Simulation summary

formula	case	method	remark	vertical trap level above E_V of In0.5Ga0.5As, charge state +2 → +1 [eV]	energy gained by relaxing the defect in charge state +1 from the geometry of charge state +2 [eV]	vertical trap level above E_V of In0.5Ga0.5As, charge state +1 → +2 [eV]	energy gained by relaxing the defect in charge state +2 from the geometry of charge state +1 [eV]	ΔQ (+2/+1) [amu^½ Å]
As_Ga near the Al2O3/In0.5Ga0.5As(001) interface with As termination of the In0.5Ga0.5As	5.4 Å from interface 2 on the In0.5Ga0.5As side, lower As-terminated In0.5Ga0.5As (001) abutting Al2O3, 4×As coordination	HSE	one site in one model; this method missed its lab check	0.25	0.19	-0.16	0.22	3.6